Formula; Space group; Functional; Remark; Result
Fm-3m ErSb(100) on Fm-3m SrSe(100); -; r2SCAN+rVV10; this method failed a lab check: work of separation; ideal work of separation 1.17 J/m2
Zr₃Ru; P4/mmm; r2SCAN; -; volume 20 A^3/atom
junction between AlSb₀.₆₂₅P₀.₃₇₅ and Ga₀.₈₁₂₅In₀.₁₈₇₅As on GaAs₀.₇₅Sb₀.₂₅(001); -; HSE06+SOC; -; "ΔEc (second layer relative to the first layer) -0.457 eV; ΔEv (first layer relative to the second layer) 0.136 eV; calculated Eg(first layer) 1.23 eV; calculated Eg(second layer) 0.911 eV"